DFT results

At the HISS level, Zr replacing Si near the interface of (100)-oriented orthorhombic Hf₀.₅Zr₀.₅O₂ on amorphous SiO₂ (1.5 Å into the amorphous SiO2 from interface 1, at a site bonded to 4 O, Fermi level at the VBM of orthorhombic Hf0.5Zr0.5O2, against hcp Zr and Si) (remark: one site in one model; a hybrid's energy for a metal is a doubtful reference; not checked against measurements) shows an E_form(q = 0) of -1.09 eV, an E_form(q = -1) of 4.92 eV and an E_form(q = -2) of 11.60 eV.